Calculated properties

According to r²SCAN, Sm2MgSiO6 (P21/c) has an atomic volume of 11 A^3/atom.
At the r2SCAN+rVV10 level, VAgRb2Te4 (Fddd, #70) shows an atomic volume of 36 A^3/atom.
According to r²SCAN, AlMgY (P-62m, #189) has a bulk modulus B0 of 60 GPa.
According to r²SCAN, BeNi4Ta(10-14) surface (R3m, #160) (spin-restricted) has a γ_surf of 2.8 J/m².